Computed values

| compound | symmetry | method | bulk modulus [GPa] |
|---|---|---|---|
| ordered GeSe0.5S0.5 | P21/m | r2SCAN+rVV10 | 30 |
| K5MnZrTaO5F6 | P4/nmm | r2SCAN+U+rVV10 | 86 |
| TlNbI3Br2Cl | P1 | r2SCAN+rVV10 | 12 |
| LiBiS2 | Pnma | DFT (r2SCAN) | 34 |